First-principles data

With r²SCAN, we obtain for HfTi₂O₆ (Cm) (ISPIN = 1) a calculated bandgap of 3.50 eV.

Calculations on BaCd₂₆S₂₇ (Fm3̄m) with r2SCANh yield a calculated bandgap of 1.59 eV.